How well do first-principles methods describe LaAl4 (I4/mmm)?

Lattice constant c
- calculated, PBEsol: 11.26 Å
- calculated, r2SCAN: 11.19 Å
- calculated, PBE: 11.27 Å
- experiment: 10.23 Å (BaAl4 type)

Density
- calculated, PBEsol: 3.949 g/cm³
- calculated, r2SCAN: 3.86 g/cm³
- calculated, r2SCAN+rVV10: 3.89 g/cm³
- calculated, PBE: 3.846 g/cm³
- experiment: 4.08 g/cm³ (tetragonal, X-ray density)

Lattice constant a
- calculated, r2SCAN: 4.347 Å
- calculated, PBEsol: 4.295 Å
- calculated, PBE: 4.346 Å
- experiment: 4.48 Å (D1_3)
- experiment: 4.43 Å (BaAl4 type)
- experiment: 4.42 Å (D1_3)

Melting point
- calculated, r2SCAN: 1400 K
- experiment: 1222 °C, or 1495 K (β, incongruent)